First-principles data

* H-transfer step from adsorbed CH₃CCHC to the Ru(10-11) surface, CH₃CCHC* → CH₂CCHC* + H*: rev-vdW-DF2 (remark: not checked against measurements) reaction energy relative to isolated adsorbed species, without coadsorbate interactions -0.27 eV